DFT results

Compound & System & Functional & Remark & Result \\
\hline
Si$_{2}$H$_{6}$ adsorbed on Si-terminated TaSi$_{2}$(10-12) precovered with 6.5 I per nm² & simulation cell of 1.53 nm² in the surface plane & optB88-vdW//rev-vdW-DF2 & the same calculation in rev-vdW-DF2 missed its lab check on clean surfaces; the surface itself rearranges; an adsorbed state may be short-lived; the search may have missed a lower arrangement of the layer & adsorption energy (negative if bound) -0.41 eV \\
gaseous CF2I & name: difluoroiodomethyl radical & CCSD(T)//ωB97X-D3(BJ) & not checked against measurements & vertical ionization energy 9.10 eV; vertical electron affinity 0.96 eV; adiabatic electron affinity 2.49 eV; anion vertical detachment energy 3.26 eV \\
free-standing (101)-cut membrane of rutile-structured TiO$_{2}$ (P42/mnm) comprising 6 cationic layers & 2×1 cell, with 1 × (O replaced by 2 F) on each face per 50 Å² cell & r²SCAN+rVV10 & not checked against measurements; these methods wrongly put other TiO2 phases below rutile & energy relative to the bulk rutile (P42/mnm) phase and free HF and H2O at 0 K 198.0 meV per cation \\
pristine RuAl (110) facet & N atom (bonded to H and 2 Si) of intact adsorbed SiMe3(NHSiMe3), coverage = 1.00/nm2 & RPBE ΔSCF on r²SCAN+rVV10 geometries & not checked against measurements; at best metastable, as a reacted form is lower & core-level N 1s binding-energy shift (relative to N bonded to H and 2 Si in gaseous SiMe3(NHSiMe3), after adding the adsorbate-free surface's work function) -0.68 eV \\